DFT results

| Compound | Symmetry | System | Theory | Remark | Result | expt. |
|---|---|---|---|---|---|---|
| cubic CoCuAl4O8 | F-43m | - | HSE06 hybrid DFT | - | largest local magnetic moment (spin contribution) 2.687 μB | - |
| rhombohedral CsBiS2 | R3m | - | DFT-LDA | - | C13 31.39 GPa; C33 87.82 GPa; C44 26.16 GPa; isotropic Poisson ratio (VRH) 0.283; aggregate compressional wave velocity VP 3.636 km/s; vt (polycrystal) 2.001 km/s | - |
| tetragonal CaPt2GeSi | P4/nmm | - | MACE-MPA-0 (machine-learned potential) | without LO-TO splitting | ω_max(Γ) 345 cm⁻¹ | - |
| rhombohedral CsZnCdBO3Cl2 | R3 | at p = 0.5 GPa | HSE06 hybrid DFT | - | calculated direct band gap 5.397 eV | - |
| tetragonal ordered IrGa0.2Al0.8 | P4/mmm | under +3% shear between [110] and [001] | r2SCAN meta-GGA | - | near-Fermi-level density of states (DOS, window half-width ≈ 0.2 eV) 0.272 states/eV per atom; elastic strain energy 4.906 meV per atom; shearing stress (τ) 3.879 GPa | - |
| hexagonal BaCdNH | P63mc | - | r2SCAN meta-GGA | - | energy at which optical absorption first reaches 10 per micrometre 2.716 eV; R at 589 nm 24.20 %; 589 nm refractive index 2.920; 589 nm extinction coefficient 0.205; 193 nm extinction coefficient 1.186 | - |
| orthorhombic Cu3Co4Ni5 | Pmm2 | - | DFT (PBEsol) | - | near-Fermi-level density of states (DOS, window half-width ≈ 0.4 eV) 1.317 states/eV per atom; spin polarization ratio near the Fermi energy -63.53 %; largest local magnetic moment (spin contribution) 1.684 μB | - |
| scheelite-type LuVO4 | I41/a | uniaxial strain ∥ [100]: +2.4%, transverse dimensions constant | r2SCAN meta-GGA | - | calculated energy gap 2.86 eV | unstrained LuVO4 (I41/amd): band gap = 3.8 eV (single crystal) |
| AgCu7O4 | C2/m | - | r2SCAN meta-GGA | - | orientationally averaged effective hole mass (harmonic average) 0.651 m_e | - |
| orthorhombic RuCuAl | Imma | -0.5% axial strain in the [001] direction | DFT (PBEsol) | - | average volume per atom 12.8 Å3/atom | - |
| Ga2GeS5 | Cmcm | - | DFT (PBEsol) | - | ΔEf -0.33 eV atom⁻¹ | - |
| Ba2Au3Pb4As | P-4m2 | - | HISS | - | average volume per atom 28.7 Å3/atom | - |